Relaxed structures from a DFT study of the etch step (*Ge)2(*SiF)GeF → (*Ge)2GeF2 + *Si (F moving from its neighbour; once the site has reacted with 1 F2) on bare Si0.5Ge0.5(100), with buckled dimers (p(2×2))

They can include metastable forms, forms that only their symmetry keeps from distorting, and reference structures, such as a clean host or a free molecule. Many lattices were held, and may come from another functional. Learned potentials proposed many of the starting structures, and made any amorphous part.

A slab (2 F, 28 Ge, 16 H and 28 Si atoms), relaxed in r2SCAN+rVV10 with the first 32 atoms held:
74
Lattice="11.0667 0 0 0 11.0667 0 0 0 22.5" pbc="T T F"
H 3.598 0.842 6.015
H 9.121 0.841 6.005
H 4.704 1.916 6.021
H 10.257 1.954 6.036
H 0.807 3.582 6.037
H 6.372 3.599 6.016
H 1.93 4.685 6.029
H 7.483 4.721 6.046
H 9.133 6.326 6.044
H 3.584 6.371 6
H 4.724 7.489 6.036
H 10.237 7.505 6.044
H 0.831 9.102 6.049
H 6.342 9.119 6.042
H 1.928 10.234 6.016
H 7.467 10.225 6.018
Ge 2.767 0 6.959
Ge 8.3 0 6.959
Si 0 2.767 6.959
Ge 5.533 2.767 6.959
Ge 2.767 5.533 6.959
Si 8.3 5.533 6.959
Si 0 8.3 6.959
Si 5.533 8.3 6.959
Si 1.383 1.383 8.343
Ge 6.917 1.383 8.343
Si 4.15 4.15 8.343
Ge 9.683 4.15 8.343
Si 1.383 6.917 8.343
Si 6.917 6.917 8.343
Ge 4.15 9.683 8.343
Ge 9.683 9.683 8.343
Si 5.541 0.002 9.725
Si 2.721 2.827 9.674
Si 0.037 5.529 9.703
Ge 5.544 5.516 9.727
Ge 2.773 8.25 9.744
Si 8.243 8.313 9.685
Ge 0.012 0.027 9.772
Ge 8.348 2.719 9.791
Ge 4.115 1.426 11.016
Ge 9.643 6.916 11.002
Si 1.349 4.143 11.116
Si 6.955 4.146 11.066
Si 1.429 9.676 11.061
Si 9.72 1.369 11.239
Ge 4.179 6.896 11.237
Ge 6.889 9.677 11.159
Si 8.256 5.539 12.382
Ge 11.054 8.33 12.422
Si 2.778 11.053 12.371
Si 0.06 2.743 12.545
Ge 5.589 2.789 12.467
Ge 2.694 5.497 12.618
Si 5.533 8.319 12.634
Ge 8.322 11.045 12.638
Si 1.467 1.305 13.834
Ge 9.725 4.243 13.832
Si 6.99 6.904 13.866
Si 4.052 9.721 13.867
Ge 3.973 3.961 14.042
Ge 1.462 7.086 14.048
Si 9.608 9.522 13.993
Ge 7.02 1.497 14.081
Si 4.868 0.681 14.611
Si 0.61 10.35 14.61
Si 5.994 4.966 14.695
Si 10.394 6.361 14.702
Ge 7.924 3.599 15.399
Ge 3.102 2.137 15.529
Ge 8.624 7.841 15.527
Ge 2.391 8.889 15.52
F 8.346 4.993 16.51
F 8.157 2.47 16.73

A slab (2 F, 28 Ge, 16 H and 28 Si atoms), relaxed in r2SCAN+rVV10 with the first 32 atoms held:
74
Lattice="11.0667 0 0 0 11.0667 0 0 0 22.5" pbc="T T F"
H 3.598 0.842 6.015
H 9.121 0.841 6.005
H 4.704 1.916 6.021
H 10.257 1.954 6.036
H 0.807 3.582 6.037
H 6.372 3.599 6.016
H 1.93 4.685 6.029
H 7.483 4.721 6.046
H 9.133 6.326 6.044
H 3.584 6.371 6
H 4.724 7.489 6.036
H 10.237 7.505 6.044
H 0.831 9.102 6.049
H 6.342 9.119 6.042
H 1.928 10.234 6.016
H 7.467 10.225 6.018
Ge 2.767 0 6.959
Ge 8.3 0 6.959
Si 0 2.767 6.959
Ge 5.533 2.767 6.959
Ge 2.767 5.533 6.959
Si 8.3 5.533 6.959
Si 0 8.3 6.959
Si 5.533 8.3 6.959
Si 1.383 1.383 8.343
Ge 6.917 1.383 8.343
Si 4.15 4.15 8.343
Ge 9.683 4.15 8.343
Si 1.383 6.917 8.343
Si 6.917 6.917 8.343
Ge 4.15 9.683 8.343
Ge 9.683 9.683 8.343
Si 5.539 0.001 9.724
Si 2.724 2.823 9.669
Si 0.041 5.523 9.704
Ge 5.537 5.526 9.726
Ge 2.77 8.257 9.746
Si 8.243 8.308 9.681
Ge 0.008 0.033 9.776
Ge 8.349 2.719 9.79
Ge 4.11 1.419 11.017
Ge 9.641 6.91 10.996
Si 1.364 4.14 11.111
Si 6.957 4.155 11.051
Si 1.428 9.685 11.067
Ge 4.169 6.901 11.244
Ge 6.879 9.661 11.152
Si 9.722 1.381 11.251
Ge 5.554 2.834 12.434
Si 8.24 5.549 12.381
Ge 11.044 8.332 12.407
Si 2.768 11.065 12.394
Si 0.078 2.758 12.548
Ge 2.707 5.482 12.628
Ge 8.336 11 12.62
Si 5.528 8.315 12.651
Ge 9.722 4.258 13.811
Si 1.468 1.335 13.859
Ge 6.845 1.347 13.95
Si 6.969 6.884 13.89
Si 4.006 9.679 13.889
Ge 1.431 7.073 14.023
Si 9.635 9.52 13.998
Ge 4.065 4.038 14.081
Si 0.607 10.392 14.649
Si 4.712 0.65 14.687
Si 6.206 4.831 14.718
Si 10.368 6.36 14.707
Ge 8.202 2.938 15.208
F 9.486 1.681 15.538
Ge 8.613 7.854 15.516
Ge 2.344 8.855 15.537
Ge 3.066 2.235 15.553
F 7.976 3.292 16.908

A slab (2 F, 28 Ge, 16 H and 28 Si atoms), relaxed in r2SCAN+rVV10 with the first 32 atoms held:
74
Lattice="11.0667 0 0 0 11.0667 0 0 0 22.5" pbc="T T F"
H 3.598 0.842 6.015
H 9.121 0.841 6.006
H 4.704 1.916 6.021
H 10.257 1.954 6.036
H 0.807 3.582 6.037
H 6.372 3.599 6.017
H 1.93 4.685 6.029
H 7.483 4.721 6.046
H 9.133 6.326 6.044
H 3.584 6.371 6
H 4.724 7.488 6.036
H 10.237 7.505 6.044
H 0.831 9.102 6.049
H 6.342 9.119 6.042
H 1.928 10.234 6.017
H 7.467 10.225 6.018
Ge 2.767 0 6.959
Ge 8.3 0 6.959
Si 0 2.767 6.959
Ge 5.533 2.767 6.959
Ge 2.767 5.533 6.959
Si 8.3 5.533 6.959
Si 0 8.3 6.959
Si 5.533 8.3 6.959
Si 1.383 1.383 8.343
Ge 6.917 1.383 8.343
Si 4.15 4.15 8.343
Ge 9.683 4.15 8.343
Si 1.383 6.917 8.343
Si 6.917 6.917 8.343
Ge 4.15 9.683 8.343
Ge 9.683 9.683 8.343
Si 5.535 0.011 9.733
Si 2.714 2.824 9.675
Si 0.034 5.531 9.705
Ge 5.551 5.518 9.726
Ge 2.773 8.254 9.743
Si 8.236 8.312 9.685
Ge 0.021 0.029 9.773
Ge 8.348 2.715 9.792
Ge 4.139 1.464 11.036
Ge 9.668 6.955 11.001
Si 1.318 4.112 11.109
Si 7.021 4.207 11.064
Si 1.484 9.723 11.067
Si 9.727 1.367 11.235
Ge 4.154 6.869 11.225
Ge 6.861 9.658 11.162
Si 2.82 0.032 12.432
Ge 5.625 2.877 12.447
Si 8.344 5.561 12.428
Ge 0.042 8.369 12.399
Si 0.011 2.753 12.568
Ge 2.657 5.463 12.588
Si 5.494 8.283 12.635
Ge 8.351 10.989 12.613
Si 1.41 1.293 13.844
Si 6.985 6.888 13.849
Ge 6.792 1.275 13.931
Si 3.933 9.54 13.931
Ge 3.926 3.953 14.044
Ge 9.468 3.961 13.965
Ge 1.287 6.948 13.986
Si 9.596 9.459 13.999
Si 4.642 0.521 14.638
Si 10.234 6.091 14.6
Si 0.58 10.311 14.596
Si 5.939 4.973 14.658
Ge 7.278 3.105 15.491
Ge 8.638 7.746 15.501
Ge 2.235 8.713 15.519
Ge 3.031 2.136 15.563
F 5.982 2.584 16.641
F 8.482 3.197 16.761
